First-principles data

Q: What does DFT-r2SCAN give for Li3 Nb1 O4 [I4/mmm] (at 3 GPa)?
A: The calculated Eg^dir is 1.664 eV.

Q: What does MS2 give for Ca1 Cl4 Cs1 Rb1 [I4mm] (biaxially strained by +2.4% in the (001) plane)?
A: The calculated Eg^dir is 5.660 eV.

Task: estimate the DFT-PBEsol result for Cd3 In3 P3 S1 Se2 [Cm].
Answer: calculated Eg^dir 0.546 eV

Q: What does WC give for Al5 In1 Sb6 [C222]?
A: The calculated Eg^dir is 1.079 eV.

Task: estimate the DFT-HSE06 result for Mg1 O3 Si1 [C2/m] (biaxially strained by +0.8% in the (001) plane).
Answer: calculated Eg^dir 6.739 eV
In experiments on unstrained Mg1 O3 Si1 (enstatite, Pbca), the band gap is 8.8 eV (300 K, normal-incidence specular reflectance).

Task: estimate the GW (G0W0 from HSE06) result for As2 Ba1 O8 Ti1 [C2/m].
Answer: calculated Eg^dir 5.670 eV

Q: What does r²SCAN-L give for Fe3 P2 Ti2 [R3m]?
A: The calculated Eg^dir is 1.009 eV.

Q: What does revPBE0+SOC give for S1 Sn7 Te6 [R-3m] (keeping the Pb7STe6 lattice)?
A: The calculated Eg^dir is 0.727 eV.